Within DFT-r2SCAN, an In atom (bonded to 6 O at 2.12 to 2.33 Å) in amorphous form of In2O3 (defect-free, melt-quenched sample 5) (remark: such values missed their lab check, which had only other elements; a learned potential made the glass) is found to have a ¹¹⁵In NMR quadrupolar coupling parameter C_Q of 120 MHz and an EFG asymmetry parameter η of 0.54.
the first transition state in the aqueous cleavage of the Si-C bond of Si(OH)F2-CH3 (a cluster model of a low-k organosilicate) by H3PO4 (3 further explicit waters, etchant at 1 mol/L, associative path; at this point: Si-O forms) was studied in B3LYP-D4/C-PCM, where its Si–C distance to the leaving group equals 1.838 Å, its modulus of the imaginary frequency ω_i equals 139 cm⁻¹, its incipient Si–O bond length equals 2.294 Å and its angle between the forming bond and the leaving-group bond equals 82 °.
SiC [No. 186] (wurtzite phase, under pure shear stress on the (0001) plane in the [1-100] direction) was studied in DFT-r2SCAN, where its stiffness of the softest long-wavelength acoustic mode at a shear strain of 28% equals 55.6 GPa.
Ti interstitial in a-LaAlO3 (+1 charge state, Fermi level at the middle of the gap, averaged over supercells using the most stable site in each) was studied in HSE06 on r²SCAN geometries (remark: not checked against measurements; a learned potential made the glass; charge or spin leaves the guest in some cells), where its insertion energy relative to an isolated Ti atom equals -4.67 eV.
Within optB88-vdW on rev-vdW-DF2 geometries, an ordered monolayer of the phosphonic acid C11H26NO3P (R-PO(OH)2 → RPO3H* + ½ H2, R = 11-aminoundecyl) on clean Pt(111) single-crystal surface (grafting density 4.28 molecules/nm², 2 per simulation cell) (remark: not checked against measurements; noisy by about 0.05 eV) is found to have a work function of the bare surface of 6.00 eV.
Within DFT-r2SCAN, Au on an interstitial site at the Shockley partial with a 90° angle between Burgers vector and dislocation line in Si [No. 227] (Burgers vector 1/6⟨112⟩, line along ⟨110⟩, glide plane (111), core structure: glide set, with the single-period reconstruction, one defect per 15.4 Å of line) (remark: this method missed its lab check; the clean core has a lower form, which was corrected for) is found to have a defect–dislocation binding energy at E_F = E_V + 0.08 eV, positive for attraction of 1.51 eV and a defect–dislocation binding energy at E_F = E_V + 0.59 eV, positive for attraction of 1.91 eV.
In(CH3)3 on bare Au(111) (intact molecule, surface coverage 0.86 nm^-2) was studied in r²SCAN+rVV10 (remark: the real surface's reconstruction is left out; at best metastable, as a reacted form is lower in r2SCAN+rVV10), where its net Bader charge of the adsorbate equals 0.07 e and its adsorption-induced work function change equals -0.18 eV.
Within rev-vdW-DF2, CH3CH2I on Ru(0001) + 3.1 Me-amd/nm² precoverage (1.59 nm² cell, Me-amd: N,N'-dimethylacetamidinate) is found to have a d_min(I–Ru), adsorbate I to surface Ru of 2.73 Å, a longest intra-adsorbate C-H bond length of 1.11 Å, a C–C bond length in the adsorbate of 1.49 Å and a C–I bond length in the adsorbate of 2.49 Å.
The band of the symmetric N-H stretch of hydrogen-bonded NH2 bonded to Si (mixed with the antisymmetric N-H stretch of weakly hydrogen-bonded NH2 bonded to Si; one mode per cell) at the reacting site before the step N-H* + HfCl4 → N-HfCl3* + HCl on amorphous Si3N4 with 4.3 NH2 and 4.3 NH per nm² (1.2 nm² cell) was studied in r²SCAN+rVV10 (remark: not checked against measurements; one small patch, and a learned potential made the glass), where its out-of-plane IR intensity per cell equals 0.2 km/mol.
interstitial hydrogen close to the interface of a-HfO2 on 1L WS2 (0.4 Å into monolayer WS2 from interface 2, bonded to 1 O in charge state +1 and to 1 Hf in charge state -1) was studied in HSE06+D3(BJ) (remark: one site in one model; one charge is only metastable; this method missed its lab check; includes rebonding), where its optical charge transition level from 0 to +1 with respect to the VBM of single-layer WS2, positive upward equals 0.65 eV, its E_relax after vertical transition (0 → +1) equals 3.53 eV and its total mass-weighted displacement, +1/0 equals 8.1 amu^½ Å.
Within DFT-PBEsol, random substitution of iridium by tungsten in Ir [No. 225] (defect-to-lattice-site ratio 2.9:100) is found to have a mass density of 22.6 g/cm^3 and a (V − V_perfect)/V_perfect at equal number of lattice sites (uncertainty ≥ 0.5 pp) of 0.3 %.
Within r²SCAN+rVV10, a cluster of 4 Pd atoms on a single layer of 1T-HfS2 (most favorable lying-down configuration) is found to have a shortest intracluster Pd–Pd distance of 2.79 Å, a distance to the nearest surface S atom of 2.33 Å, a total Bader charge of the cluster of 0.06 e, a sum of the Hirshfeld spin moments of the cluster atoms of 0.0 μ_B and a cluster–substrate binding energy excluding the relaxation of the detached cluster (positive = bound) of 9.85 eV.
Within TASK, Si-site C complexed with F in the vicinity of the interface between SiO2 and basal-plane 4H-SiC (depth 5.8 Å in the 4H-SiC, SiO2 on Si-face (0001), interface 1) (remark: one site in one model; includes a wider rearrangement of the stack; the same calculation in HSE06 missed its lab check) is found to have a (+3/+1) charge transition level above the VBM of 4H-SiC of 0.66 eV.
Within PBE0-D3(BJ) on r²SCAN+rVV10 geometries, the reaction Ge-Se + HF → Ge-F + H-Se of one molecule with one Ge-Se bond in amorphous GeSe network (one typical site, bond length 2.37 Å, attacked Ge bound to 2 Se and 2 Ge, leaving Se bound to 2 Ge with a bond angle of 107°) (remark: barely checked against measurements; a learned potential made the glass; probably about 0.2 eV too low, to judge by coupled cluster on molecules) is found to have a TS energy (relative to the isolated molecule and bare glass) of 1.18 eV.
Cl on O's site next to Zn on Al's site in α-Al2O3 [R-3c] (charge +1, spin 1/2, about C1 symmetry, nucleus: Cl with 3 Al at 2.14 to 2.25 Å and 1 Zn at 2.41 Å, part of the defect, 2.7 Å from the atom with the most spin) was studied in r²SCAN on HSE06 geometries (remark: the isotropic part lacks core polarization; in a test radical the isotropic part was over 25% off the all-electron value), where its isotropic hyperfine parameter A_iso of chlorine-35 equals 0.41 MHz and its A_aniso(³⁵Cl) (A∥ = A_iso + 2A_aniso) equals 2.19 MHz.
Within r²SCAN+rVV10, the etch step (*O)3SiF + HBr(g) → (*O)2SiBrF + *OH (HBr breaking the Si-O back bond) on a-SiO2 (4.1 OH/nm²) (attack on the 1.63 Å bond of the Si with pre-reaction bonds to F (1.58 Å) and O (1.60, 1.61, 1.63 Å), in a cell of 1.45 nm²) (remark: one patch of a glass that a learned potential made; one site of one small amorphous model; the reference surface relaxed to a lower form; the surface is metastable, as it has a lower form; charges from the smooth valence density) is found to have a total Bader charge of the gas-derived atoms at the transition state of 0.04 e and an overall Bader (AIM) charge on the atoms of gas-phase origin with the products adsorbed on the surface of 0.01 e.
Ga on As's site near the interface of Al2O3 on cation-terminated In0.5Ga0.5As(001) (5.0 Å into the In0.5Ga0.5As from interface 1, the upper cation-terminated (001) face of In0.5Ga0.5As against Al2O3, at a site bonded to 2 Ga + 2 In) was studied in DFT-r2SCAN (remark: one site in one model; the same calculation in HSE06 missed its lab check), where its U_eff = E(q+1) + E(q−1) − 2E(q) at q = 0 equals 0.94 eV and its U_eff = E(q+1) + E(q−1) − 2E(q) at q = -1 equals 0.36 eV.
A Ga atom (bonded to 4 O; to 5 O without the defect; 2.21 Å from the defect) at an O vacancy holding one H (charge +1; as H on metal; the missing O was bonded to 3 Ga; nearest metals Ga at 1.9 Å, Ga at 2.2 Å, Ga at 2.2 Å, Ga at 3.2 Å and Ga at 3.4 Å) in amorphous form of Ga2O3 was studied in DFT-r2SCAN (remark: such values missed their lab check; a learned potential made the glass), where its nuclear quadrupole coupling constant C_Q of ⁷¹Ga equals -30.7 MHz and its EFG asymmetry parameter η equals 0.58.
the F-for-O substitution in amorphous In-Zn oxide with 1 In to every 1 Zn (per-site values, averaged) was studied in DFT-r2SCAN (remark: a learned potential made the glass; not checked against measurements; the sites that gave a value needn't be typical; some of the neutral vacancies are shallow in r2SCAN, and may ionise in a larger cell), where its Fermi level, counted upwards from the conduction band minimum, at which the ion takes two electrons and parts into a neutral O vacancy and a distant ion (charge +1) equals 0.89 eV.
Within DFT-HSE06, a Si atom (bonded to 2 Si at 2.33 to 2.35 Å and 2 Ge at 2.39 to 2.42 Å; 3.9 Å from the defect's centre; 4.8 Å into the Si0.5Ge0.5 from the interface) at a Si vacancy (charge 0; 7.7 Å into the Si0.5Ge0.5 from the interface) in a stack of commensurately grown Si0.5Ge0.5 on the (001) surface of silicon (remark: one small model of the interface) is found to have a ground-state IAO charge of Si of 0.03 e.
Within DFT-HSE06, an N dangling bond (backed by two Ga and one Al) with S in place of the N near the interface of SiO2 on the polar faces of Al0.25Ga0.75N (1.1 Å into the Al0.25Ga0.75N from interface 2, the N face, (000-1), of Al0.25Ga0.75N against SiO2) (remark: one site in one model; shallow levels aren't counted) is found to have a charge state stable throughout the band gap of Al0.25Ga0.75N of 0.00 e.
Within DFT-r2SCAN, Nb_{Ga} in zinc blende GaP [No. 216] (spin magnetic moments of 1 and 2 μB in charge states +1 and 0, respectively) (remark: such values missed their lab check) is found to have a Franck–Condon shift d_FC in charge state +1, from the geometry of charge state 0 of 0.11 eV, a S_HR in charge state +1, from the geometry of charge state 0 of 3.9, an effective phonon frequency ħΩ for charge state +1 in the +1/0 configuration coordinate diagram of 24 meV, a Franck–Condon shift d_FC in charge state 0, from the geometry of charge state +1 of 0.11 eV, a S_HR in charge state 0, from the geometry of charge state +1 of 3.8 and an effective phonon frequency ħΩ for charge state 0 in the +1/0 configuration coordinate diagram of 25 meV.
Within HSE06 on r²SCAN geometries, Zn interstitial at the Al-core 90° Shockley partial dislocation in AlAs [No. 216] (Burgers vector 1/6⟨112⟩, line along ⟨110⟩, glide plane (111), core structure: glide set, with the double-period reconstruction, one defect per 16.1 Å of line) (remark: not checked against measurements; includes the potential of a charged line, which depends on the cell) is found to have a Fermi level above the bulk VBM at which the defect at the core changes between charge states +2 and 0 of 1.52 eV.
(001)-oriented polar orthorhombic ZrO2 (space group Pca2_1) between short-circuited (110)-oriented tungsten electrodes (monodomain film of 10 cation layers, body-centered cubic tungsten strained to match it, abrupt interfaces, cubic fluorite as the nonpolar reference) was studied in TASK on r²SCAN+rVV10 geometries (remark: the same calculation in HSE06 missed its lab check), where its Schottky barrier for electrons Φ_Bn (P away from the contact) equals 1.92 eV, its conduction-band offset from the electrode Fermi level (P toward the interface) equals 2.25 eV, its hole barrier Φ_h at the interface with negative bound polarization charge equals 3.19 eV and its φ_Bp at the interface where P points from the film into the electrode equals 2.87 eV.